First-principles data

compound	symmetry	system	theory	remark	result	measured
Rh5Sc2B2Si	P4/mbm, no. 127	Sb dopant on a Si site, 1 of 4 replaced	r2SCAN+SOC	-	N(E) within ~0.4 eV of E_F 0.250 states/eV per atom	-
C15 NbCo2	Fd-3m	Hf substituting for Nb, 1 in 8	MS-B86bl	doubtful: the cells may be in different spin or electronic states, so their differences needn't come from the stated change	N(E) within ~0.4 eV of E_F 1.056 states/eV per atom; net μ_spin per cell 22.58 μB	-
Pd4Ca2Ge3Si	C222, no. 21	Hf dopant on a Ca site, 1 of 6 replaced	PBEsol	-	N(E) within ~0.4 eV of E_F 0.472 states/eV per atom	-
L12 FeNi3	Pm-3m, no. 221	Ge dopant on a Fe site, 1 of 8 replaced	PBEsol	-	N(E) within ~0.4 eV of E_F 0.864 states/eV per atom; spin polarization near the Fermi level -54.03 %; net μ_spin per cell 33.4 μB; highest spin magnetic moment among all atomic sites 2.879 μB	-
Nb2HfSe6	-	Sb dopant on a Nb site in a sheet, 1 of 6 replaced	vdW-DF3-opt2	-	N(E) within ~0.4 eV of E_F 0.412 states/eV per atom	-
Nb3B4	C2/m, no. 12	C dopant on a B site (3-fold site), 1 of 20 replaced	HSE06	-	N(E) within ~0.4 eV of E_F 0.262 states/eV per atom	-
U3As4	I-43d, no. 220	-	r²SCAN	-	N(E) within ~0.4 eV of E_F 0.937 states/eV per atom; spin polarization near the Fermi level 89.56 %; highest spin magnetic moment among all atomic sites 2.055 μB	ordered moment = 1.82 μB (Th3P4 type, for U, net moment along [111])
Ta3BaK2O9	P-3m1, no. 164	-	LDA	-	N(E) within ~0.4 eV of E_F 0.144 states/eV per atom	-
Hf2Se3Te	C2/m, no. 12	Bi dopant on a Te site, 1 of 4 replaced	r²SCAN	-	N(E) within ~0.4 eV of E_F 0.181 states/eV per atom	-
Ni2CuMg5O8	P4/mmm, no. 123	-	PBEsol	-	N(E) within ~0.4 eV of E_F 0.227 states/eV per atom; spin polarization near the Fermi level -4.59 %; highest spin magnetic moment among all atomic sites 1.387 μB	-
α-Sn	-	substitutional Rh, 1 of 32 replaced	HSEsol	-	N(E) within ~0.4 eV of E_F 0.189 states/eV per atom	-
Al4AuPt3Y2	P-4m2, no. 115	neutral interstitial Au, periodic cell with 30 atoms	HSE06	-	N(E) within ~0.4 eV of E_F 0.406 states/eV per atom	-